Simulation summary

r2SCAN+rVV10 run on β-Si3N4(0001) (6.0 NH2/nm², 6.0 NH/nm²) after uptake of 4.0 HF/nm², 1.50 nm² supercell finished: valence band edge of the top half of the slab, referenced to the vacuum level = -4.99 eV, local LUMO energy in the slab's upper half (vacuum level as zero) = -0.57 eV
HSE06//r2SCAN+rVV10 run on H/AlN(10-10) with 4.3 H atoms nm⁻² adsorbed on the originally clean surface, 0.93 nm² supercell finished: valence band edge of the top half of the slab, referenced to the vacuum level = -6.76 eV, local LUMO energy in the slab's upper half (vacuum level as zero) = -2.20 eV
HSE06//r2SCAN+rVV10 run on initially clean anatase TiO2(101) after adsorption of 7.8 HF/nm², 1.16 nm² supercell (remark: a rebuilt layer, which a real surface needn't reach) finished: valence band edge of the top half of the slab, referenced to the vacuum level = -8.91 eV, local LUMO energy in the slab's upper half (vacuum level as zero) = -5.04 eV
r2SCAN+rVV10 run on hydroxylated monoclinic ZrO2(-111), with 4.5 bridging OH per nm², after replacing 1.5 OH per nm² by F, 1.33 nm² cell finished: valence band edge of the top half of the slab, referenced to the vacuum level = -6.67 eV, local LUMO energy in the slab's upper half (vacuum level as zero) = -2.27 eV
r2SCAN+rVV10 run on initially bare Ge(100), with buckled dimers (p(2×2)), after adsorbing 6.3 Br per nm², 1.28 nm² cell (remark: this method missed its lab check on level shifts) finished: valence band edge of the top half of the slab, referenced to the vacuum level = -6.04 eV, local LUMO energy in the slab's upper half (vacuum level as zero) = -4.77 eV
HSE06//r2SCAN+rVV10 run on wurtzite ZnO(10-10) (initially clean) at a coverage of 6.0 HCl/nm², 1.34 nm² supercell finished: valence band edge of the top half of the slab, referenced to the vacuum level = -8.41 eV, local LUMO energy in the slab's upper half (vacuum level as zero) = -5.63 eV
HSE06//r2SCAN+rVV10 run on hydroxylated β-Ga2O3(010), with 5.8 terminal OH and 5.8 bridging OH per nm², after replacing 11.6 OH per nm² by Br, 1.37 nm² cell (remark: a rebuilt layer, which a real surface needn't reach) finished: valence band edge of the top half of the slab, referenced to the vacuum level = -8.18 eV, local LUMO energy in the slab's upper half (vacuum level as zero) = -4.66 eV
HSE06//r2SCAN+rVV10 run on a rearranged form of bare monoclinic HfO2(001), after adsorbing 11.4 HF per nm², 1.05 nm² cell (remark: a rebuilt layer, which a real surface needn't reach) finished: valence band edge of the top half of the slab, referenced to the vacuum level = -7.98 eV, local LUMO energy in the slab's upper half (vacuum level as zero) = -1.85 eV
r2SCAN+rVV10 run on Si(110)-H surface (one H on each top Si atom) at an adsorbed HF coverage of 1.6 per nm², 1.25 nm² supercell (remark: a rebuilt layer, which a real surface needn't reach; this method missed its lab check on level shifts) finished: valence band edge of the top half of the slab, referenced to the vacuum level = -5.22 eV, local LUMO energy in the slab's upper half (vacuum level as zero) = -3.94 eV
HSE06//r2SCAN+rVV10 run on bare bixbyite Y2O3(111), 1.94 nm² cell finished: valence band edge of the top half of the slab, referenced to the vacuum level = -6.37 eV, local LUMO energy in the slab's upper half (vacuum level as zero) = -1.99 eV
HSE06//r2SCAN+rVV10 run on initially bare α-quartz SiO2(0001), closed by siloxane bridges, after replacing 7.0 O per nm² by 2 Cl each, 1.44 nm² cell (remark: a rebuilt layer, which a real surface needn't reach) finished: valence band edge of the top half of the slab, referenced to the vacuum level = -8.92 eV, local LUMO energy in the slab's upper half (vacuum level as zero) = -1.51 eV
r2SCAN+rVV10 run on restructured amorphous InGaZnO4 surface bearing OH groups following uptake of 3.4 HF per nm², 1.16 nm² supercell (remark: a rebuilt layer, which a real surface needn't reach; one patch of a glass that a learned potential made) finished: valence band edge of the top half of the slab, referenced to the vacuum level = -7.00 eV, local LUMO energy in the slab's upper half (vacuum level as zero) = -4.70 eV
r2SCAN+rVV10 run on F/InP(110) with 1.4 F atoms nm⁻² adsorbed on the originally clean surface, 1.47 nm² supercell (remark: this method missed its lab check on level shifts) finished: valence band edge of the top half of the slab, referenced to the vacuum level = -5.80 eV, local LUMO energy in the slab's upper half (vacuum level as zero) = -4.33 eV
HSE06//r2SCAN+rVV10 run on HF/hydroxylated In2O3(111) (bixbyite, 1.1 HF per nm² adsorbed on a surface with 3.4 bridging OH per nm²), 1.78 nm² supercell (remark: a rebuilt layer, which a real surface needn't reach) finished: valence band edge of the top half of the slab, referenced to the vacuum level = -7.01 eV, local LUMO energy in the slab's upper half (vacuum level as zero) = -4.28 eV
r2SCAN+rVV10 run on bare (0001) surface of α-Al2O3, 1.37 nm² supercell finished: valence band edge of the top half of the slab, referenced to the vacuum level = -6.65 eV, local LUMO energy in the slab's upper half (vacuum level as zero) = -1.29 eV
HSE06//r2SCAN+rVV10 run on restructured amorphous Ta2O5 surface bearing OH groups following uptake of 6.3 HF per nm², 1.27 nm² supercell (remark: a rebuilt layer, which a real surface needn't reach; one patch of a glass that a learned potential made) finished: valence band edge of the top half of the slab, referenced to the vacuum level = -9.10 eV, local LUMO energy in the slab's upper half (vacuum level as zero) = -3.91 eV
HSE06//r2SCAN+rVV10 run on hydroxylated rutile SnO2(110), with 4.7 terminal OH and 4.7 bridging OH per nm², after adsorbing 6.2 HF per nm², 1.29 nm² supercell (remark: sensitive to the slab's thickness) finished: valence band edge of the top half of the slab, referenced to the vacuum level = -8.80 eV, local LUMO energy in the slab's upper half (vacuum level as zero) = -5.40 eV
r2SCAN+rVV10 run on Si0.5Ge0.5(100), with OH on each dimer's Si and H on its Ge, on alternate sides of the row, after replacing 0.8 OH per nm² by Cl, 1.23 nm² supercell (remark: one random arrangement of the alloy; this method missed its lab check on level shifts) finished: valence band edge of the top half of the slab, referenced to the vacuum level = -5.21 eV, local LUMO energy in the slab's upper half (vacuum level as zero) = -3.87 eV
r2SCAN+rVV10 run on HF-covered GaN(10-10) (4.1 HF/nm², initially bare), 0.99 nm² supercell finished: valence band edge of the top half of the slab, referenced to the vacuum level = -7.55 eV, local LUMO energy in the slab's upper half (vacuum level as zero) = -4.28 eV
r2SCAN+rVV10 run on fluorinated MgO(111) with 13.1 bridging F atoms per nm², in which 1.1 O atoms per nm² are then each replaced by 2 F, 0.92 nm² supercell (remark: a rebuilt layer, which a real surface needn't reach) finished: valence band edge of the top half of the slab, referenced to the vacuum level = -8.51 eV, local LUMO energy in the slab's upper half (vacuum level as zero) = -3.19 eV